crystal, functional, remark, ledge-diffusion hop rate per path along the step bottom at 25 °C [s⁻¹], ledge-diffusion hop rate per path along the step bottom at 100 °C [s⁻¹], ledge-diffusion hop rate per path along the step bottom at 250 °C [s⁻¹], ledge-diffusion hop rate per path along the step bottom at 400 °C [s⁻¹]
Al monomer at an A step (square microfacet) on Cu(111), transition-state theory on RPBE with r2SCAN+rVV10's prefactor, the same calculation in r2SCAN+rVV10 missed its lab check on barriers, 2.8e+07, 3.2e+08, 5.2e+09, 2.5e+10
individual Co adatom at the Rh(111) B-step with triangular microfacets, transition-state theory on PBEsol, the same calculation in r2SCAN+rVV10 missed its lab check on barriers, 32000, 1.2e+06, 7.2e+07, 7e+08